Calculations on the point defect Sb_Si in β-Si₃N₄ (charge -1, Sb relaxed off the site, like an interstitial beside a vacancy, no free-carrier scattering, 1e20 defects/cm³, averaged over directions) with PBEsol (partly with r2SCAN force constants) + T-matrix and Boltzmann transport (remark: the same calculation in r2SCAN missed its lab check on dopants that give free carriers; the defect's scattering is probably a little low; this method makes the pure crystal's conductivity far too high) yield an extra thermal resistivity at T = 300 K of 12 m K/kW.